Calculations on tetragonal CaAu4Al2 (space group I4/mmm) with DFT (r2SCAN) yield a ρ_calc of 11.47 g/cm³, a formation energy ΔE_cp relative to the most competing phases of 29 meV/atom, an atomization energy per atom of 3.87 eV atom⁻¹ and a DOS at the Fermi level of 0.28 per eV per atom.
Calculations on tetragonal Ba5Bi2O2 (space group P4/mmm) with DFT (r2SCAN) yield a ρ_calc of 6.08 g/cm³, a formation energy ΔE_cp relative to the most competing phases of 38 meV/atom and an atomization energy per atom of 4.16 eV atom⁻¹.